Compound & Case & Theory & Remark & Activation barrier relative to the adsorbed reactants [eV] & Barrier height relative to the separated reactants [eV] & Transition-state energy relative to the adsorbed products [eV] \\
\hline
hydroxylated α-cristobalite SiO2(101) (4.9 OH/nm², single silanols) & etch step (*O)3SiF + H2O(g) + H2O(g) → (*O)2SiF(OH) + *OH + H2O(g) (H2O breaking the Si-O back bond, with a second H2O as the proton's relay), lateral cell size: 1.63 nm² & HSE06-D3(BJ)//r²SCAN+rVV10 with a ωB97M-V cluster correction & r2SCAN+rVV10 missed its lab check on barriers & 1.48 & 0.35 & 0.42 \\